Calculated properties

1. Cu3Si in Pmmn, Ni_Cu (site 1 of 2), 1 in 24: r2SCAN average DOS within approximately ±0.4 eV of the Fermi level 0.267 states/eV per atom
2. mullite-type Bi2Al4O9, Co_Al (6-fold site), 1 in 8: HSE06 calculated largest spacing between adjacent energy levels near the Fermi level 3.906 eV, calculated HOMO-LUMO energy gap ΔE_HL 3.906 eV
3. Sc2Pd3PtZn3 in Cm: PET-OMat-S (machine-learned potential) bulk modulus B_0 121 GPa
4. ZrSn4Se10 in P-3m1, neutral V_Se (site 4 of 5), 45-atom cell, from the pure elements: MACE-MPA-0+D3(BJ) (machine-learned potential) formation energy 1.28 eV
5. TiIrGe in P63/mmc, Ta_Ti, 1 in 12: SG4 (remark: doubtful: it includes the strain energy of another functional's geometry) energy of substitution 0.88 eV
6. Zr2TaSe6, neutral V_Ta in a sheet, 36-atom cell, from the pure elements: HSE06 (remark: doubtful: it includes the strain energy of another functional's geometry) formation energy 3.72 eV
7. Sc3RhCo2 (101) surface in P4/mmm, 11.8 Å film: HSE06 WF 3.41 eV
8. UMnO4 in Imma, Cu_Mn, 1 in 4: PBEsol net spin magnetization integrated over the cell 14 μB, maximum local spin moment 3.945 μB
9. TiMo3 in Cmmm, neutral V_Ti, 36-atom cell, Mo-rich: PET-OMAD-S (machine-learned potential) formation energy 2.73 eV
10. CsAuTeSe2 (001) surface in C2/c, 14.5 Å film: HSE06 electron affinity χ 3.02 eV
11. Pu (010) surface in Fddd, 6.9 Å film: MS-B86bl calculated electronic band gap 0.00 eV; vs expt.: bulk Pu (γ, orthorhombic, Fddd): band gap = 0 eV (metallic, no gap)
12. CaRuO3 in P6322, Na_Ca, 1 in 6: r2SCAN unit-cell edge length a 5.491 Å, cell parameter along the c axis 5.096 Å, average distance from the impurity site to the 6 nearest atoms 2.408 Å, volume change per atom 0.147 %
13. corundum-type V2O3 in R-3c, (11-20) surface, 7.2 Å film: HISS maximum local spin moment 1.707 μB
14. IrCo3Ni in Cm: r²SCAN+rVV10 net magnetization 1.40 μB per atom
15. Mg4La2RhAg in Amm2, neutral V_La (17-fold site), 32-atom cell: r2SCAN mean radial displacement of the defect's first coordination shell (positive outward) 0.611 Å, greatest distance moved by any host atom 0.611 Å
16. δ′-Ti2N in I41/amd, F substituting for N, 1 in 10: HSE06 average DOS within approximately ±0.4 eV of the Fermi level 0.357 states/eV per atom